First-principles data

Compound & System & Theory & Remark & E$_{vac}$(with adsorbate) − E$_{vac}$(without adsorbate) [eV] \\
\hline
partially F-terminated AlN(0001) (three F to every four top Al atoms) & reacted HBr (split into Br (on Al) and H (on F)), adsorbed at an areal density of 1.00/nm² & r²SCAN on r²SCAN+rVV10 geometries & the slab has an unscreened polarization field; other products may be lower & 0.39 \\
bare Si$_{0.5}$Ge$_{0.5}$(100) in the p(2×2) buckled-dimer reconstruction & reacted SiF4 (split into F3Si (on Ge) and F (on Si)), adsorbed at an areal density of 0.82/nm² & r²SCAN on r²SCAN+rVV10 geometries & one random arrangement of the alloy; other products may be lower & 0.42 \\
Si(100)-(2×1) with one NH$_2$ and one H coadsorbed on each dimer in a non-alternating arrangement along the row & reacted SiH2I2 (split into H2ISi (on N) and I (with no bond to the surface)), adsorbed at an areal density of 0.85/nm² & r²SCAN on r²SCAN+rVV10 geometries & other products may be lower & 0.46 \\
ZnO(0001) (wurtzite, hydroxylated, 5.6 bridging OH/nm²) & adsorbed product of the step O-H* + SnBr4 → O-SnBr3* + HBr, adsorbed at an areal density of 0.92/nm² & r²SCAN on r²SCAN+rVV10 geometries & the slab has an unscreened polarization field; the product may have lower forms & 1.87 \\
Ge(100)-(2×1) with one OH and one H coadsorbed on each dimer in a non-alternating arrangement along the row & reacted N2O (split into N2 (with no bond to the surface) and O (on Ge)), adsorbed at an areal density of 0.78/nm² & r²SCAN on r²SCAN+rVV10 geometries & other products may be lower & 0.05 \\
bare monoclinic ZrO2(-111) & adsorbed product of the step ZnEt* → Zn* + Et* (earlier: ZnEt2 dissociates at its bond to Et), coverage 0.75 per nm² & r²SCAN on r²SCAN+rVV10 geometries & the product may have lower forms & -0.31 \\
SiO$_2$(101) (α-cristobalite, 4.9 Si–CH$_3$ nm⁻²) & reacted RuO4 (turned into CH3O4Ru (with CH3 from the slab, on Si)), adsorbed at an areal density of 0.61/nm² & r²SCAN on r²SCAN+rVV10 geometries & other products may be lower & -0.24 \\
hydroxylated monoclinic HfO2(-111), with 2.3 terminal OH and 2.3 bridging OH per nm² & intact adsorbed TaF5, coverage 0.76 per nm² & r²SCAN on r²SCAN+rVV10 geometries & partly dissociated, with a bond stretched by over 18%; a bond of the surface opens & 0.42 \\
pristine GaAs (110) facet & reacted SiHCl3 (split into Cl2HSi (on As) and Cl (on Ga)), adsorbed at an areal density of 0.74/nm² & r²SCAN on r²SCAN+rVV10 geometries & other products may be lower & 0.28 \\
hydroxylated α-Al$_2$O$_3$(0001) surface with 15.3 bridging OH groups per nm² & intact adsorbed InI3, adsorbed at an areal density of 0.73/nm² & r²SCAN on r²SCAN+rVV10 geometries & - & 1.78 \\
hydroxylated anatase TiO$_2$(001) surface (4.7 terminal OH/nm²) & adsorbed product of the step O-H* + MoO2Cl2 → O-MoO2Cl* + HCl, adsorbed at an areal density of 0.78/nm² & r²SCAN on r²SCAN+rVV10 geometries & the real surface's full reconstruction is left out; the product may have lower forms & 0.03 \\
pristine (10$\bar{1}$0) facet of β-phase Si$_3$N$_4$ & reacted HBr (split into Br (on Si) and H (on N)), adsorbed at an areal density of 0.76/nm² & r²SCAN on r²SCAN+rVV10 geometries & other products may be lower & -0.16 \\
hydroxyl-covered β-Ga$_2$O$_3$(010) slab with 5.8 terminal and 5.8 bridging OH per nm² of surface & adsorbed product of the step O-H* + WF6 → O-WF5* + HF, adsorbed at an areal density of 0.73/nm² & r²SCAN on r²SCAN+rVV10 geometries & the product may have lower forms & 0.73 \\